Computed values

Q: What does r²SCAN give for the (101) surface of CdIn2SiP4 (space group I-42m)?
A: The surface energy per unit area is 0.92 J/m².

Task: estimate the r2SCAN+rVV10 result for the (0001) AlB2-type Ga2Ba surface.
Answer: surface energy per unit area 0.98 J/m²

Task: estimate the r²SCAN result for the (105) Be2Pt2Ba surface (space group I4/mmm).
Answer: surface energy per unit area 1.04 J/m²

Task: estimate the r²SCAN result for the (100) Zr7Hf5N16 surface (space group Amm2).
Answer: surface energy per unit area 1.42 J/m²